Computed values

crystal & space group & system & theory & remark & result \\
\hline
hexagonal Sr$_5$Ga$_5$Bi & P$\bar{6}$m2 & - & DFT-r2SCAN & - & electronic density of states near the Fermi level (within about 0.4 eV) 0.256 states/eV per atom \\
monoclinic Fe$_2$Sc$_4$SiGe$_3$ & Cm & - & DFT-HSE06 & doubtful: it includes the strain energy of another functional's geometry & ΔH$_{mix}$ relative to FeSc$_2$Si$_2$ (Immm) and FeSc$_2$Ge$_2$ (Immm) -33.19 meV per atom \\
monoclinic Ti$_8$C$_3$N$_2$ & C2/m & niobium at the titanium position (next to 3 C and 1 N), sublattice concentration 1/16 & r2SCAN+rVV10+SOC & - & electronic density of states near the Fermi level (within about 0.4 eV) 0.471 states/eV per atom \\
Hf2ZrCN2 & Immm & (100) surface, 9.7 Å film & optPBE-vdW & - & electronic density of states near the Fermi level (within about 0.2 eV) 0.445 states/eV per atom \\
tetragonal IrPt & P4/nmm & (100)-oriented surface, 9.6 Å thick layer & DFT-PBEsol & - & electronic density of states near the Fermi level (within about 0.2 eV) 1.431 states/eV per atom \\
In2AlAsSb2 & P3m1 & neutral Sb vacancy (site 3 of 4), 36-atom cell, from the pure elements & r2SCAN+SOC & doubtful: it includes the strain energy of another functional's geometry & formation enthalpy 3.44 eV \\
CaCuF5 & C2/c & O substituting for F (site 1 of 3), 10% O & DFT-r2SCAN & not the ground state; doubtful & total spin magnetic moment of the cell 5 Bohr magnetons; largest single-site spin moment (m$_{max}$) 1.224 Bohr magnetons \\
monoclinic K$_2$Rh$_2$Se$_3$S & Cm & - & DFT-PBEsol & doubtful & static dielectric constant κ 13.3 \\